formula	symmetry	expt.	method	least direct gap by QSGW [eV]
wurtzite BAs	P63mc	BAs (F-43m): smallest direct gap 4.12 eV (298 K, ellipsometry)	QSGW	3.52
OsGaAl	Fdd2	-	QSGW	1.51